{"formula": "molecular O₂ trapped interstitially in an amorphous In/Ga/Zn oxide, In:Ga:Zn = 4:1:1", "case": "at a site next to a void, relaxing in charge state 0 to triplet O₂ with one O–In bond of 2.49 Å and the other O not bonded to any metal, Fermi level at the CBM, relative to O₂ gas", "xc": "DD-PBE0", "remark": "a learned potential made the glass; not checked against measurements, and a related check on crystals missed; without dispersion; one site in one model", "formation energy in charge state 0 [eV]": 1.49, "formation energy in charge state -2 [eV]": -0.42}
{"formula": "substitutional N at the O site in a-InGaZnO with In:Ga:Zn = 1:3:2", "case": "O site with Ga–O = 1.85 Å and In–O = 2.09, 2.09 Å before defect formation, EF = E_CBM, chemical potentials from ½N₂ and ½O₂", "xc": "DFT-HSE06", "remark": "a learned potential made the glass; not checked against measurements, and a related check on crystals missed; one site in one model", "formation energy in charge state +1 [eV]": 5.33, "formation energy in charge state -1 [eV]": 3.96}
{"formula": "Al(iPr-amd)(CH₃)/CoAl(110) (Al/Co termination)", "case": "iPr-amd: N,N'-diisopropylacetamidinate", "xc": "rev-vdW-DF2", "remark": "this method missed its lab check; some starts fell apart, so it may be short-lived", "formation energy taking Al(s), CH₄(g), NH₃(g) and H₂(g) as the reference states [eV]": 4.31}
{"formula": "Mo(CH₃C(O)CC(CH₃)O) on the Mo(110) surface", "xc": "optB88-vdW//rev-vdW-DF2", "remark": "the same calculation in rev-vdW-DF2 missed its lab check", "formation energy taking Mo(s), CH₄(g), H₂O(g) and H₂(g) as the reference states [eV]": 3.62}